Calculated properties

Compound; Space group; System; Theory; Remark; Lattice parameter along the a axis [Å]; Cell parameter along the b axis [Å]; c-axis length [Å]; Doped-site bond distance d_avg, averaged over the 12 nearest neighbours [Å]; Volume change per atom [%]
Ti5MnIr6; P2/m; point defect Hf_Ti (next to 8 Ir and 4 Ti), 1 in every 10 substituted; r²SCAN; not the ground state; 4.527; 5.918; 6.810; 2.840; 1.488